Q: What does r²SCAN solubilities by mass action, with pair-diffusion equations give for 60 nm of Ge with 1×10²⁰ cm⁻³ P on 1×10¹⁶ cm⁻³ Ga, after 15 s at 750 °C?
A: The active dopant conc. (surface) is 5.73 10¹⁹ cm⁻³.